Calculated properties

[MACE-MPA-0 (machine-learned potential)] Sn3As2Se6 in P-3, #147, Ag dopant on a Sn site (Ag_Sn) (6-fold site), 1 in 9 (remark: doubtful: it relaxed to a cell whose proportions differ from the given one's by over 8%): substitution energy = 0.54 eV
[DFT (r2SCAN)] Cu3Sn in P63/mmc, #194, Ta dopant on a Sn site (Ta_Sn), 1 in 6 (remark: doubtful): substitution energy = 1.33 eV
[DFT (PBEsol)] Sr5Ca2 in C2/m, #12, Hf dopant on a Ca site (Hf_Ca), 1 in 8: substitution energy = 2.68 eV
[hybrid DFT (HSE06)] ZrPtSi in P63mc, #186, Fe dopant on a Pt site (Fe_Pt), 1 in 12: substitution energy = 2.69 eV
[DFT (r2SCAN)] A15 Nb3Rh, Zr dopant on a Nb site (Zr_Nb), 1 in 24: substitution energy = -0.03 eV
[DFT (r2SCAN)] Ga7NAs6 in I-4m2, #119, Al dopant on a Ga site (Al_Ga) (site 2 of 4), 1 in 14: substitution energy = -0.32 eV
[SOGGA11] InAl4AsSb4 in R3m, Mg substituting for In, 1 in 4 (remark: doubtful: it includes the strain energy of another functional's geometry): substitution energy = -0.56 eV
[rev-vdW-DF2] Ga5Al3Se4S4 in P3m1, Te substituting for S (site 1 of 4), 1 in 12 (remark: doubtful: it includes the strain energy of another functional's geometry): substitution energy = 1.33 eV
[vdW-DF2] WSTe in F-43m, Cl substituting for S, 1 in 16 (remark: doubtful: it includes the strain energy of another functional's geometry): substitution energy = 0.58 eV
[PET-OMat-S (machine-learned potential)] C14 Laves phase HfMn2, Ti dopant on a Hf site (Ti_Hf), 1 in 12: substitution energy = 0.04 eV
[hybrid DFT (HSE06)] HfPtGe in Pnma, #62, Sn dopant on a Ge site (Sn_Ge), 1 in 8 (remark: doubtful: it includes the strain energy of another functional's geometry): substitution energy = 1.09 eV
[DFT (PBEsol)] beta-Ti3Au, vanadium dopant on an Au site, 1 in 8: substitution energy = 2.17 eV